Q: What does r2SCAN give for pirquitasite (AZTS) (I-4, tetragonal)?
A: The frequency of the strongest IR mode is 272 cm⁻¹, the IIR of the strongest band is 607 km/mol, the summed IR intensity ΣI_IR is 1943 km/mol and the largest ωLO among the polar modes is 362 cm⁻¹.

Q: What does r2SCAN+rVV10 and r2SCAN give for cesium triiodogermanate (R3m, rhombohedral)?
A: The frequency of the strongest IR mode is 111 cm⁻¹, the IIR of the strongest band is 819 km/mol, the summed IR intensity ΣI_IR is 1192 km/mol and the largest ωLO among the polar modes is 169 cm⁻¹.

Task: estimate the r2SCAN+U and HSE06 result for Be3Mn4Si3O12S (P-43n).
Answer: frequency of the strongest IR mode 913 cm⁻¹, IIR of the strongest band 4580 km/mol, summed IR intensity ΣI_IR 15982 km/mol and largest ωLO among the polar modes 1025 cm⁻¹

Q: What does r2SCAN give for Sr2CN2F2 (P-3m1, trigonal)?
A: The frequency of the strongest IR mode is 2119 cm⁻¹, the IIR of the strongest band is 1882 km/mol, the summed IR intensity ΣI_IR is 3348 km/mol and the largest ωLO among the polar modes is 2184 cm⁻¹.

Q: What does r2SCAN give for BaSc2F8 (C2/m)?
A: The frequency of the strongest IR mode is 298 cm⁻¹, the IIR of the strongest band is 888 km/mol, the summed IR intensity ΣI_IR is 4290 km/mol and the largest ωLO among the polar modes is 546 cm⁻¹.

Task: estimate the r2SCAN result for ferruccite (NaBF4) (Cmcm).
Answer: frequency of the strongest IR mode 1020 cm⁻¹, IIR of the strongest band 606 km/mol, summed IR intensity ΣI_IR 2034 km/mol and largest ωLO among the polar modes 1182 cm⁻¹

Task: estimate the r2SCAN+U and HSE06 result for CrAsO4 (Pnma).
Answer: frequency of the strongest IR mode 711 cm⁻¹, IIR of the strongest band 729 km/mol, summed IR intensity ΣI_IR 4534 km/mol and largest ωLO among the polar modes 952 cm⁻¹

Q: What does r2SCAN give for Ba2LaBiO6 (C2/m)?
A: The frequency of the strongest IR mode is 504 cm⁻¹, the IIR of the strongest band is 1229 km/mol, the summed IR intensity ΣI_IR is 8511 km/mol and the largest ωLO among the polar modes is 618 cm⁻¹.

Q: What does PBEsol+U give for BaNi2V2O8 (R-3)?
A: The frequency of the strongest IR mode is 728 cm⁻¹, the IIR of the strongest band is 5286 km/mol, the summed IR intensity ΣI_IR is 9261 km/mol and the largest ωLO among the polar modes is 945 cm⁻¹.

Q: What does r2SCAN and HSE06 give for Gd11Y5O24 (C2)?
A: The frequency of the strongest IR mode is 273 cm⁻¹, the IIR of the strongest band is 3987 km/mol, the summed IR intensity ΣI_IR is 33342 km/mol and the largest ωLO among the polar modes is 603 cm⁻¹.

Task: estimate the r2SCAN result for ScAl7N8 (Cm).
Answer: frequency of the strongest IR mode 655 cm⁻¹, IIR of the strongest band 3636 km/mol, summed IR intensity ΣI_IR 17691 km/mol and largest ωLO among the polar modes 894 cm⁻¹

Task: estimate the r2SCAN result for AlInN2 (Pna21, orthorhombic).
Answer: frequency of the strongest IR mode 547 cm⁻¹, IIR of the strongest band 588 km/mol, summed IR intensity ΣI_IR 4001 km/mol and largest ωLO among the polar modes 801 cm⁻¹

Task: estimate the r2SCAN result for RuTaAs (F-43m, cubic).
Answer: frequency of the strongest IR mode 244 cm⁻¹, IIR of the strongest band 1780 km/mol, summed IR intensity ΣI_IR 1925 km/mol and largest ωLO among the polar modes 305 cm⁻¹

Q: What does r2SCAN+U and HSE06 give for AgFeS2O8 (C2/m, monoclinic)?
A: The frequency of the strongest IR mode is 986 cm⁻¹, the IIR of the strongest band is 3346 km/mol, the summed IR intensity ΣI_IR is 10681 km/mol and the largest ωLO among the polar modes is 1277 cm⁻¹.

Task: estimate the r2SCAN result for icosahedral boron arsenide (B6As).
Answer: frequency of the strongest IR mode 981 cm⁻¹, IIR of the strongest band 121 km/mol, summed IR intensity ΣI_IR 340 km/mol and largest ωLO among the polar modes 984 cm⁻¹

Task: estimate the r2SCAN result for Al2CS (P-4m2, tetragonal).
Answer: frequency of the strongest IR mode 715 cm⁻¹, IIR of the strongest band 2007 km/mol, summed IR intensity ΣI_IR 3839 km/mol and largest ωLO among the polar modes 809 cm⁻¹